Calculated properties

r2SCAN+rVV10 run on Dy6FeSb2 (space group P-62m) finished: density = 8.87 g/cm³